DFT results

(112) V8ReGe surface (space group P2/m) by PBEsol => surface energy 2.74 J/m²
(211) Mn2WSi surface (space group Fm-3m), without spin polarization by r2SCAN => surface energy 3.46 J/m²
V3CrB6 (space group Amm2) by r2SCAN => net magnetic moment μ 0.00 Bohr magnetons per atom
Ti4In3B2 (space group Cmmm) by r2SCAN => average volume per atom 15.7 A^3/atom